DFT results

La3H3I2ClBr3 in Cm by r2SCAN+D3(BJ) -> formation enthalpy -1.9 eV/atom
CuY$_{3}$ in P4/mmm by r2SCAN -> formation enthalpy -0.1 eV/atom
Ag$_{2}$Cu$_{2}$P$_{4}$Sr$_{3}$ in P$\bar{3}$m1 by PBEsol -> formation enthalpy -0.6 eV/atom
As$_{4}$B$_{4}$GaSb in I$\bar{4}$ by r2SCAN+rVV10+SOC -> formation enthalpy 0.0 eV/atom
InIrMgZr in F$\bar{4}$3m by PBEsol -> formation enthalpy -0.5 eV/atom
Mg3Ti2Ru in P4/mmm by r2SCAN+SOC -> formation enthalpy -0.1 eV/atom
CHf$_{2}$N$_{4}$ in P$\bar{3}$m1 by RPA@r2SCAN -> formation enthalpy -1.1 eV/atom
SnVS3Se in P3m1 by MACE-MPA-0 (machine-learned potential) (remark: doubtful: it includes the strain energy of another functional's geometry) -> formation enthalpy -0.4 eV/atom
BeTe$_{4}$Zn$_{3}$ in R3m by r2SCAN -> formation enthalpy -0.5 eV/atom
PdPt7Si4 in I-42m by WC -> formation enthalpy -0.7 eV/atom
Co$_{4}$MoTa in F$\bar{4}$3m by r2SCAN (remark: doubtful: a missing or small moment may come from starting with too little spin, or none) -> formation enthalpy 0.1 eV/atom
AgCu$_{2}$Pt in Fm$\bar{3}$m by PBEsol -> formation enthalpy 0.0 eV/atom